Computed values

crystal  symmetry  theory  volume per atom [A^3/atom]
SnCsSe<sub>3</sub>  No. 2  r2SCAN+rVV10  34
Ti2Bi  I4/mmm  r2SCAN+rVV10  20
PbSnS2  Pmc21  r2SCAN+rVV10  25
Hf<sub>7</sub>SnC<sub>16</sub>N<sub>32</sub>  No. 5  r2SCANh  16
PtCu24Al7  Imm2  r²SCAN  12
ZnBaLi<sub>2</sub>  No. 160  rev-vdW-DF2  28
Al<sub>32</sub>AsN<sub>31</sub>  No. 215  r²SCAN  11
Fe<sub>7</sub>Ba<sub>7</sub>F<sub>34</sub>  No. 12  r²SCAN  15
HfRb<sub>2</sub>Si<sub>3</sub>O<sub>9</sub>  No. 176  r2SCAN+rVV10  14
Y<sub>4</sub>BaO<sub>6</sub>  No. 63  r²SCAN  15
Sc<sub>5</sub>Ge<sub>2</sub>Se<sub>2</sub>  No. 64  r2SCAN+rVV10  20
AlOs<sub>2</sub>Er<sub>2</sub>  No. 71  r²SCAN  20
In<sub>7</sub>Cu<sub>16</sub>SbO<sub>32</sub>  No. 5  r2SCAN+U  10
OsLa<sub>4</sub>Si<sub>5</sub>O<sub>18</sub>  No. 1  r²SCAN  15
Ru<sub>5</sub>TaSi<sub>4</sub>  No. 166  r²SCAN  13
Ba2BeN2  I4/mmm  r²SCAN  20